First-principles data

Compound & Symmetry & Functional & Remark & Result \\
\hline
Ti2Co2Sn & R-3m & r²SCAN & - & d ln μ/d ln V of the magnetic moment μ 2.18; hydrostatic bulk modulus 136 GPa \\
Cr2ZrTaO8 & Cmmm & r2SCAN+U & - & average atomic basin volume of chromium from Bader analysis 7.5 Å3; average atomic basin volume of zirconium from Bader analysis 9.9 Å3; average atomic basin volume of tantalum from Bader analysis 8.9 Å3; average atomic basin volume of oxygen from Bader analysis 12.3 Å3 \\
Ca5Ag2Ge & I4/mcm & r²SCAN & metallic, and in good metals electrons carry most of the heat & Pugh's ratio B/G 2.10; longitudinal sound velocity v_L 4.05 km/s; transverse sound velocity 2.18 km/s; average sound speed v_avg 2.44 km/s; Debye temp. 237 K; κ_L,min 0.50 W m⁻¹ K⁻¹ \\
La6CoRu & R-3 & r²SCAN & - & incompressibility 33 GPa \\
VRe & Pm-3m & r²SCAN & - & volume per atom 13.8 Å³/atom \\
Ag7Zn5Sn & Imm2 & r²SCAN & - & volume per atom 16.9 Å³/atom \\
Cs2PaSe3 & C2/m & r2SCAN+rVV10 & - & average atomic basin volume of cesium from Bader analysis 38.8 Å3; average atomic basin volume of protactinium from Bader analysis 22.5 Å3; average atomic basin volume of selenium from Bader analysis 39.6 Å3 \\
Ca4CuIn3 & P4/mmm & r²SCAN & - & bandwidth of hyperbolic dispersion 0.00 eV; average interband dielectric loss factor ε″ over the 800–2500 nm band 19 \\